| formula | symmetry | system | method | remark | result |
|---|---|---|---|---|---|
| RuPS | P21/c | (100) surface, 16.0 Å film | LDA | doubtful: it includes the strain energy of another functional's geometry | γ_surf 1.50 J/m2 |
| Au₄ZnGe | Fddd | - | PBEsol | - | bulk modulus K 93 GPa |
| V2WSi2 | - | (100) film, about 10 Å thick (on the ordered crystal's own axes), with Mo for the outermost V | HSE06 | - | vacuum work function 4.70 eV |
| NbPd₂ | Immm | manganese substituting for niobium, substitution level 1/9 | r2SCAN | - | a-axis lattice constant 2.842 Å; lattice constant b 3.884 Å; c 8.429 Å; average bond length at the dopant site (12 nearest neighbors) 2.795 Å; ΔV_atom/V_atom -0.433 % |
| ordered Mg₀.₂₅Cd₀.₇₅S | P-4m2 | beryllium substituting for magnesium, substitution level 1/4 | HSE06 | - | calculated width of the largest electronic gap close to EF 2.558 eV; calculated HOMO-LUMO energy gap ΔEHL 2.558 eV |
| CaSc4Pd5 | - | (110) film, about 9 Å thick (on the ordered crystal's own axes), with La for the outermost Ca | HSE12s | - | vacuum work function 3.28 eV |
| (100)-oriented TaWO₄ surface | Pmn2₁ | t_film = 5.5 Å | LDA | - | E_vac − E_VBM 4.61 eV |
| Ti₃Nb₂Al₂C₃ | R-3m | neutral titanium antisite on the aluminum site, 40-atom host supercell | v2-sregTM | - | density of electronic states g(E) within roughly 0.4 eV on either side of the Fermi level 0.427 states/eV per atom |
| ordered ZnSe₀.₇₅Te₀.₂₅ | Amm2 | neutral zinc antisite on the tellurium site, 32-atom host supercell | DD-RSH-CAM | - | calculated width of the largest electronic gap close to EF 0.830 eV; calculated HOMO-LUMO energy gap ΔEHL 0.000 eV; net spin magnetization integrated over the cell 2 μB; highest spin moment of any atom 0.235 μB |
| (11-20)-oriented La₂AsTe surface | R-3m | t_film = 11.0 Å | PET-OMAD-S (machine-learned potential) | - | γ_surf 0.80 J/m2 |
| Ba₂Zn₆Sn₃ | P31m | lanthanum substituting for barium, substitution level 1/6 | HSE06 | - | energy of substitution -0.39 eV |
| Ti₂Mo₆CN₃ | C2 | neutral molybdenum vacancy (next to 3 N), 36-atom host supercell | r2SCAN | - | average outward breathing displacement of the defect's nearest neighbours 0.003 Å; maximum atomic displacement in the host lattice 0.117 Å |
| NiCo2O4 | I41/amd | Au substituting for Ni, 1 in 4 | BEEF-vdW | doubtful: it includes the strain energy of another functional's geometry | energy of substitution 2.68 eV |
| (010)-oriented Y₂Ni₂Sn surface | Immm | t_film = 5.6 Å | HSE06 | doubtful: it includes the strain energy of another functional's geometry | γ_surf 1.25 J/m2 |
| (10-11)-oriented Nb₃N₂ surface | R-3c | t_film = 6.5 Å | HISS | - | vacuum work function 3.17 eV |
| FeOBr | P2/c | neutral Fe vacancy, 24-atom cell | r2SCAN+rVV10 | - | net spin magnetization integrated over the cell 2.005 μB; highest spin moment of any atom 3.909 μB |